Simulation summary

Calculations on Eu3BeO5 in Pnma with r2SCAN meta-GGA yield a magnetisation of 2.02 T and a spin polarisation at Fermi level of 100 %. With HSE06 with spin–orbit coupling, we obtain for Cu2SnSeS2 in Cmc2_1 a hole mass in the heaviest direction of 2.0 m_e, a hole density of states mass of 0.95 m_e and an effective density of valence states at 300 K of 2.3e+19 per cm³. Calculations on Yb2FeS4 thiospinel with r2SCAN meta-GGA yield a wavelength (dip in reflectance) of 390 nm and a reflectance (dip in reflectance) of 19 %. With r2SCAN+rVV10, we obtain for Tl3Ce2NpSe6 in C2/m a nearest neighbours (Np–Se) of 2.94 Å, a nearest neighbours (Ce–Se) of 2.98 Å and a nearest neighbours (Tl–Se) of 3.31 Å. Calculations on ordered Hf0.25Ti0.75Mn in P4/mmm with r2SCAN meta-GGA yield a computed band gap with spin-orbit coupling of 0.00 eV. Calculations on La2Au4AlSi3 in P-4m2 with r2SCAN meta-GGA yield a colour CIELAB (L*) of 76, a colour CIELAB (a*) of -2, a colour CIELAB (b*) of -2 and a colour CIELAB (C*) of 2. Calculations on Sc3SbSe2 in C2/c with r2SCAN meta-GGA yield a plasma frequency of 3.89 eV, a rms Fermi velocity of 4.92 ×10⁵ m/s, a resistivity times mean free path of 17.0 ×10⁻¹⁶ Ω m², a lowest plasma frequency of 3.29 eV, a highest plasma frequency of 4.34 eV and a resistivity times mean free path along best axis of 14.2 ×10⁻¹⁶ Ω m². With r2SCAN meta-GGA, we obtain for Mo12NiSi3 in Pmmm a field gradient Vzz (Ni) of -1.17 ×10²¹ V/m², a field gradient's asymmetry (Ni) of 0.17, a quadrupole coupling size (Ni) of 4.59 MHz and a highest NQR line (Ni) of 2.31 MHz. With r2SCAN meta-GGA, we obtain for Y8Zn2In in C2/m a width of hyperbolic range of 0.00 eV and a mean interband ε2 from 800 to 2500 nm of 34. Calculations on ordered ScMg0.25Zn0.75 in R-3m with r2SCAN meta-GGA yield an interband ε2 (0.5 eV) of 21, an interband ε2 (0.75 eV) of 7.5, an interband ε2 (1 eV) of 14, an interband ε2 (1.25 eV) of 21, an interband ε2 (1.5 eV) of 21 and an interband ε2 (2 eV) of 18. With r2SCAN+rVV10, we obtain for RbBiTeSe in R3m a volume of 34.9 Å³/atom. Calculations on Pt3Cu2Zn4 in C2/m with r2SCAN meta-GGA yield a bulk modulus of 171 GPa. Calculations on Y2Ni6B in Fm-3m with r2SCAN meta-GGA yield a magnetisation of 0.10 T and a spin polarisation at Fermi level of 53 %. With r2SCAN meta-GGA, we obtain for Ba2IrPtSn4 in Amm2 a permittivity at 633 nm (ε1) of 2.4 and a permittivity at 633 nm (ε2) of 13. With r2SCAN meta-GGA, we obtain for YZr4Ir5 in P4/mmm an interband ε2 (0.5 eV) of 83, an interband ε2 (0.75 eV) of 62, an interband ε2 (1 eV) of 32, an interband ε2 (1.25 eV) of 22, an interband ε2 (1.5 eV) of 18 and an interband ε2 (2 eV) of 11. With r2SCAN+U, we obtain for Rb2ZnNp3O12 in C2/m an electrons per atom (filled shells, Np 5f) of 3.5, a band centre from the valence band top (filled shells, Np 5f) of -1.92 eV, an electrons per atom (filled shells, O 2p) of 4.5 and a band centre from the valence band top (filled shells, O 2p) of -2.31 eV.